First-principles data

| Compound | Space group | Case | Method | Result |
|---|---|---|---|---|
| Ru₂B₃ | P6₃/mmc | substitutional Cr on the Ru site, 1 in 16 | PBEsol | energy of substitution 0.04 eV |
| V4InC2Sb | P-6m2 | Ta substituting for V (site 2 of 2), 1 in 16 | r2SCAN | D(E) averaged from about 0.4 eV below to about 0.4 eV above E_F 0.723 states/eV per atom |